Relaxed structures from a DFT study of an O vacancy near the interface of orthorhombic HfO2(100) on amorphous SiO2

They can include metastable forms and reference structures, such as a clean host or a free molecule. Learned potentials proposed many of the starting structures, and made any amorphous part.

A periodic cell (Hf100O347Si74), relaxed in HSE06:
521
Lattice="11.312 11.2991 0 -11.2096 11.2991 0 0 0 25.829" pbc="T T T"
O -1.616 7.97 0.008
O -0.097 10.225 0.036
O -1.56 19.275 0.015
O -0.035 21.518 0.045
O -4.493 12.383 0.146
O 2.871 6.01 0.162
O -6.315 7.644 0.221
O 4.935 7.644 0.217
O 6.765 12.375 0.157
O 2.929 17.315 0.154
O 0.337 6.763 0.325
O -4.018 8.85 0.27
O 7.238 8.844 0.258
O -1.936 13.214 0.297
O 9.325 13.208 0.295
O 0.399 18.069 0.322
O -8.805 10.924 0.395
O 2.444 10.918 0.384
O -6.341 15.449 0.426
O 4.92 15.447 0.428
Hf -8.807 13.138 0.943
Hf 2.449 13.136 0.946
Hf -2.186 4.115 0.955
Hf 1.088 4.956 0.954
Hf -2.13 15.42 0.953
Hf 1.146 16.263 0.96
Hf -7.707 9.296 1.091
Hf 3.543 9.291 1.083
Hf -0.01 8.573 1.186
Hf 0.045 19.87 1.197
Hf 4.618 5.878 1.289
Hf -4.453 10.692 1.256
Hf 6.806 10.679 1.262
Hf 4.67 17.176 1.288
Hf -3.066 7.379 1.403
Hf -0.788 11.909 1.433
Hf 10.476 11.908 1.433
Hf -5.329 14.095 1.355
Hf 5.929 14.091 1.359
Hf -3.015 18.681 1.4
O -0.396 3.7 1.848
O -2.504 10.71 1.752
O 8.757 10.709 1.751
O -6.985 12.904 1.785
O 4.27 12.905 1.787
O -0.341 15.005 1.849
O -4.707 6.188 1.882
O 1.851 8.428 1.895
O -4.656 17.49 1.879
O 1.91 19.73 1.897
O 0.944 1.092 2.446
O 2.014 3.394 2.43
O -5.94 10.054 2.4
O 5.309 10.055 2.398
O 0.992 12.392 2.449
O -3.538 14.625 2.421
O 7.72 14.622 2.424
O 2.065 14.69 2.436
O -2.406 5.591 2.577
O -7.104 7.876 2.643
O -1.372 7.904 2.552
O 4.149 7.879 2.64
O -2.355 16.893 2.573
O -1.326 19.205 2.556
O 3.214 5.567 2.659
O -0.267 10.191 2.67
O -4.745 12.317 2.719
O 6.51 12.313 2.725
O 3.258 16.864 2.652
O -0.216 21.49 2.672
O 0.722 6.118 2.945
O 0.771 17.425 2.942
O -3.777 8.634 2.99
O 7.475 8.65 2.978
O -8.238 10.68 3.021
O 3.014 10.682 3.021
O -5.915 15.298 3.033
O 5.343 15.299 3.035
O -1.494 1.622 3.11
O -1.441 12.924 3.11
Hf 0.261 2.837 3.607
Hf -4.228 5.095 3.643
Hf 2.414 7.295 3.608
Hf -6.614 11.811 3.597
Hf 4.639 11.809 3.597
Hf 0.312 14.136 3.608
Hf -4.178 16.395 3.64
Hf 2.47 18.595 3.609
Hf -2.021 9.656 3.708
Hf 9.238 9.661 3.706
Hf 3.421 4.057 4.01
Hf -0.993 6.276 4.013
Hf -5.623 8.555 3.96
Hf 5.631 8.557 3.957
Hf -9.997 10.834 3.971
Hf 1.259 10.834 3.976
Hf -3.288 13.108 4.014
Hf 7.97 13.107 4.016
Hf 3.472 15.355 4.01
Hf -0.944 17.577 4.012
O -0.956 4.223 4.522
O -5.454 6.5 4.483
O 5.806 6.502 4.479
O 1.251 8.75 4.503
O -3.188 11.057 4.526
O 8.071 11.059 4.529
O -7.721 13.264 4.457
O 3.539 13.264 4.463
O -0.905 15.523 4.52
O 1.302 20.049 4.5
O 0.513 1.282 5.007
O -1.727 8.073 5.046
O -6.208 10.316 5.013
O 5.046 10.317 5.013
O 0.562 12.583 5.018
O -1.679 19.374 5.043
O 2.74 5.803 5.11
O -3.934 14.857 5.051
O 7.324 14.856 5.054
O 2.793 17.101 5.108
O 1.672 3.535 5.21
O -2.823 5.804 5.203
O -7.331 8.049 5.237
O 3.927 8.051 5.238
O -0.586 10.337 5.248
O 1.723 14.834 5.212
O -2.774 17.105 5.197
O -0.535 21.637 5.242
O -5.05 12.594 5.303
O 6.21 12.595 5.311
O 0.175 6.511 5.722
O -4.335 8.792 5.679
O 6.923 8.794 5.673
O -8.799 11.045 5.706
O 2.456 11.046 5.713
O -6.554 15.55 5.715
O 4.705 15.548 5.72
O 0.225 17.811 5.72
O -2.081 13.321 5.752
O 9.18 13.325 5.75
Hf 0.123 19.896 6.249
Hf -2.195 4.071 6.281
Hf 4.552 6.321 6.262
Hf 0.071 8.596 6.255
Hf -4.433 10.851 6.264
Hf 6.821 10.85 6.265
Hf -8.913 13.088 6.258
Hf 2.344 13.09 6.264
Hf -2.143 15.37 6.279
Hf 4.607 17.619 6.264
Hf 1.356 5.11 6.647
Hf -3.175 7.396 6.585
Hf -7.621 9.638 6.597
Hf 3.631 9.637 6.601
Hf -0.89 11.926 6.6
Hf 10.368 11.926 6.591
Hf -5.377 14.166 6.649
Hf 1.406 16.409 6.646
Hf -3.129 18.696 6.58
Hf 5.882 14.167 6.654
O -4.862 6.203 7.109
O 1.909 8.519 7.13
O -4.814 17.506 7.105
O 1.963 19.826 7.126
O -0.369 3.964 7.167
O -2.62 10.785 7.162
O 8.634 10.791 7.163
O -7.096 13.034 7.174
O 4.16 13.036 7.182
O -0.316 15.258 7.164
O 0.822 1.131 7.559
O -1.398 7.926 7.629
O -5.863 10.2 7.636
O 5.387 10.203 7.635
O 0.878 12.433 7.584
O -1.351 19.229 7.622
O 3.14 5.64 7.676
O -3.604 14.726 7.703
O 7.656 14.725 7.707
O 3.192 16.939 7.676
O -2.515 5.661 7.823
O -6.997 7.941 7.833
O 4.258 7.941 7.835
O -0.265 10.173 7.802
O -2.466 16.963 7.811
O -0.219 21.469 7.788
O 1.981 3.375 7.908
O -4.711 12.454 7.941
O 2.03 14.678 7.913
O 6.544 12.452 7.95
O 0.764 6.235 8.34
O -3.758 8.525 8.324
O 7.495 8.531 8.319
O -8.187 10.778 8.348
O 0.816 17.537 8.333
O -1.526 1.742 8.414
O 3.063 10.777 8.36
O -1.472 13.038 8.414
O -5.973 15.241 8.411
O 5.288 15.24 8.42
Hf 9.191 9.696 8.85
Hf 0.18 2.866 8.919
Hf -4.34 5.194 8.896
Hf 2.493 7.393 8.86
Hf -2.069 9.695 8.859
Hf -6.484 11.933 8.928
Hf 4.767 11.936 8.933
Hf 0.23 14.169 8.927
Hf -4.292 16.492 8.887
Hf 2.547 18.694 8.853
Hf -10.038 10.773 9.111
Hf 1.217 10.78 9.136
Hf -1.09 6.386 9.174
Hf -1.041 17.691 9.161
Hf 3.413 4.018 9.327
Hf -5.578 8.667 9.27
Hf 5.674 8.667 9.269
Hf -3.311 13.213 9.33
Hf 7.945 13.218 9.331
Hf 3.461 15.321 9.332
O 1.208 8.728 9.646
O 1.256 20.022 9.635
O -5.582 6.576 9.675
O 5.672 6.572 9.672
O -0.97 4.322 9.842
O -0.935 15.627 9.814
O -3.026 11.213 9.933
O -7.687 13.254 9.947
O 0.649 1.212 10.047
O 8.255 11.219 9.952
O 3.564 13.253 9.965
O 0.669 12.515 10.095
O 2.712 5.803 10.238
O -1.694 8.129 10.213
O -6.126 10.427 10.231
O 5.131 10.429 10.227
O 2.77 17.113 10.238
O -1.655 19.431 10.203
O -0.597 10.336 10.338
O -0.539 21.633 10.32
O -2.876 5.942 10.381
O -3.937 14.997 10.391
O 7.323 15.001 10.398
O -2.834 17.244 10.364
O -7.391 8.162 10.497
O 3.864 8.159 10.503
O 1.595 3.518 10.605
O -5.051 12.747 10.59
O 6.204 12.749 10.596
O 1.647 14.83 10.608
O -4.283 8.92 10.937
O 6.963 8.926 10.936
O -0.001 6.527 11.015
O -6.578 15.582 11.033
O 4.677 15.594 11.038
O 0.051 17.84 10.996
O -2.162 2.199 11.132
O -8.993 10.815 11.063
O 2.262 10.822 11.099
O -2.097 13.498 11.133
Hf 4.43 6.37 11.413
Hf 0.123 8.626 11.417
Hf 4.494 17.682 11.419
Hf 0.173 19.93 11.408
Hf -2.25 4.25 11.491
Hf -9.041 12.846 11.462
Hf 2.214 12.857 11.486
Hf -2.202 15.558 11.471
Hf -4.54 10.926 11.633
Hf 6.69 10.931 11.643
Hf 9.966 11.696 11.627
Hf -1.244 11.714 11.658
Hf -3.055 7.532 11.818
Hf 1.282 16.563 11.846
Hf -3.024 18.829 11.797
Hf 1.211 5.221 11.852
O -4.9 6.34 12.138
Hf -5.317 14.34 12.088
Hf 5.934 14.352 12.092
O -4.859 17.626 12.131
Hf -7.907 9.484 12.231
O 1.815 8.209 12.275
Hf 3.339 9.46 12.27
O 1.87 19.527 12.258
O 0.294 1.451 12.517
O -0.398 15.291 12.507
O -0.474 3.929 12.58
O -2.812 11.048 12.554
O 8.414 11.048 12.567
O 0.349 12.794 12.6
O 2.995 5.772 12.806
O 3.048 17.131 12.813
O -1.365 19.457 12.836
O -1.391 8.163 12.86
O -0.29 10.289 12.909
O -7.722 12.314 12.897
O 3.506 12.343 12.937
O -2.456 17.091 12.945
O -0.286 21.596 12.898
O -2.501 5.79 12.966
O -6.09 10.355 13.032
O 5.146 10.375 13.044
O -6.653 7.727 13.135
O 4.597 7.711 13.127
O -5.114 12.558 13.093
O 6.116 12.575 13.102
O 1.884 3.245 13.245
O -3.751 15.093 13.207
O 7.501 15.096 13.203
O 1.939 14.623 13.26
Si 0.287 2.779 13.415
Si 0.338 14.182 13.407
Si -5.175 7.212 13.546
Si 6.077 7.197 13.539
O -3.984 8.249 13.517
O 7.26 8.241 13.505
O -6.677 14.704 13.561
O 4.585 14.76 13.569
Si -6.421 11.809 13.73
Si 4.813 11.829 13.749
O 0.796 5.827 13.762
O 0.847 17.185 13.755
Si -0.936 9.255 13.994
Si -0.948 20.558 13.966
Si -3.465 5.145 14.123
O 2.73 9.838 14.143
O -8.575 9.908 14.072
Si -3.405 16.45 14.115
Si 2.276 6.091 14.298
Si 2.319 17.485 14.3
Si 3.155 3.478 14.357
Si 3.214 14.87 14.371
O -4.798 5.998 14.594
O -4.749 17.287 14.588
O 0.334 8.697 14.801
O 0.332 20.034 14.78
O -0.168 2.384 14.861
O -0.222 13.973 14.856
Si 1.908 8.897 15.143
O -2.059 9.587 15.109
O 9.138 9.598 15.078
Si 1.897 20.31 15.097
O 2.879 4.851 15.151
O 2.559 7.409 15.159
O 2.945 16.254 15.156
O 2.559 18.819 15.169
O -6.445 11.96 15.358
O 4.782 11.996 15.373
O -8.361 13.605 15.437
O -2.507 16.334 15.449
O -2.588 4.977 15.463
O 2.904 13.709 15.461
O 0.444 11.599 15.974
Si -0.19 13.059 16.187
Si -0.159 1.557 16.268
Si -7.11 13.105 16.325
Si 4.144 13.16 16.335
O -1.748 7.334 16.422
O -9.515 9.812 16.523
O -6.188 14.446 16.483
O 5.108 14.47 16.499
O -1.693 18.697 16.464
Si -2.039 8.923 16.602
O -1.739 12.848 16.59
O 9.554 12.785 16.593
Si -2.027 20.286 16.594
Si -1.854 5.749 16.694
O 1.84 9.508 16.66
Si -1.814 17.106 16.704
O -0.464 4.973 16.987
O -0.429 16.336 17.048
Si 0.612 10.447 17.125
Si 0.553 22.002 17.068
O -3.752 14.391 17.238
O 0.585 2.593 17.286
O 0.584 13.934 17.3
O 7.543 14.349 17.256
O -0.803 21.092 17.309
O -3.46 9.136 17.403
O 7.759 9.172 17.401
O -0.794 9.644 17.368
Si -5.209 14.893 17.687
Si 6.099 14.884 17.705
O -7.526 12.672 17.835
O 3.727 12.721 17.843
Si 8.73 13.433 17.813
Si -2.572 13.48 17.815
Si -0.196 3.775 18.06
O -2.605 5.558 18.098
Si -0.181 15.116 18.099
O -5.155 16.466 18.089
O 6.174 16.456 18.108
O -2.619 16.886 18.069
O -10.359 11.347 18.511
O 0.966 11.251 18.487
O -1.547 3.067 18.645
O 8.075 12.247 18.676
O -3.237 12.289 18.664
O -1.544 14.412 18.658
Si -4.175 8.9 18.866
Si 7.036 8.918 18.859
Si -3.908 5.8 18.982
O -5.677 14.071 18.992
O 5.613 14.069 19.009
Si -3.92 17.113 18.955
O 5.422 9.064 19.147
O 7.255 7.381 19.246
O -5.79 9.036 19.151
O 0.656 4.318 19.294
O -3.932 7.37 19.273
Si -6.966 13.154 19.297
Si 4.308 13.17 19.306
O 0.698 15.598 19.337
O 1.238 6.89 19.664
O 1.317 18.165 19.653
O -3.47 9.945 19.879
O 7.751 9.928 19.896
Si 0.33 10.93 19.936
O -1.211 11.293 19.935
Si -2.791 11.403 19.933
Si 8.462 11.369 19.967
O 0.612 20.635 20.005
Si 0.378 22.211 19.951
O 0.499 9.352 20.101
O 10.034 11.203 20.058
O -6.489 11.858 20.107
O 4.768 11.863 20.108
Si 1.142 5.419 20.334
O -7.934 13.959 20.336
O -3.796 5.059 20.405
O -8.175 8.68 20.363
O 3.046 8.714 20.373
O 3.35 13.976 20.352
O -3.785 16.367 20.374
Si 1.201 16.712 20.355
Si 1.598 19.502 20.523
Si 1.516 8.215 20.555
Si -6.573 8.768 20.568
Si 4.651 8.786 20.569
O 2.617 5.092 20.873
O 2.671 16.391 20.906
O -10.23 11.711 21.144
O 1.005 11.764 21.125
O -6.152 15.643 21.186
O 5.125 15.672 21.194
O -6.058 7.432 21.326
O 5.16 7.441 21.318
O -3.194 12.19 21.259
O 8.023 12.185 21.262
Si 3.543 3.897 21.385
Si 3.617 15.207 21.405
O 0.18 5.492 21.641
O -6.218 9.912 21.662
O 5.021 9.919 21.669
Si -6.521 11.484 21.684
Si 4.722 11.492 21.685
Si -4.65 15.919 21.657
Si 6.629 15.922 21.677
O 0.229 16.811 21.65
O 1.111 19.231 22.049
O 1.067 7.906 22.082
O -3.993 14.567 22.222
O 7.259 14.56 22.248
O -7.941 11.761 22.339
O 3.294 11.766 22.324
Si -3.963 12.974 22.402
Si 7.274 12.967 22.417
Si 1.725 11.977 22.537
O -5.448 12.356 22.515
O 5.784 12.363 22.532
Si -9.515 11.949 22.55
O -4.76 5.773 22.818
Si 0.448 6.588 22.809
O -4.732 17.074 22.792
Si 0.503 17.922 22.803
Si -5.791 7.024 22.871
Si 5.444 7.024 22.859
O 3.334 3.662 22.981
O 3.416 14.962 23
O 1.374 2.119 23.147
O 1.426 13.447 23.143
O 4.074 6.689 23.629
O 1.238 10.891 23.648
O 4.142 17.997 23.631
O -0.911 6.739 23.663
O -5.086 8.224 23.726
O 6.156 8.219 23.718
O -9.995 10.864 23.663
O -0.85 18.064 23.665
O 1.607 6.194 23.846
O -3.12 12.727 23.764
O 8.126 12.707 23.772
O 1.671 17.532 23.831
Si 2.498 2.844 24.106
Si 2.557 14.149 24.112
Si 2.813 6.946 24.643
Si 2.879 18.26 24.642
O -7.898 13.045 24.942
O 3.354 13.037 24.944
O 2.644 8.47 25.149
Si -5.388 8.679 25.227
Si 5.864 8.676 25.22
Si -10.104 11.06 25.243
Si 1.145 11.068 25.233
O 2.715 19.782 25.152
Si -1.117 6.425 25.253
Si -3.302 13.231 25.258
Si 7.954 13.22 25.264
Si -1.058 17.733 25.253
O 1.867 3.571 25.472
O -0.628 4.781 25.512
O 1.927 14.875 25.48
O -0.569 16.089 25.512
O -6.057 10.101 25.619
O 5.196 10.098 25.617
O -3.794 14.726 25.621
O 7.463 14.716 25.624
O 0.589 1.225 25.756
O -2.661 5.884 25.808
O 0.635 12.531 25.758
O -2.604 17.189 25.802
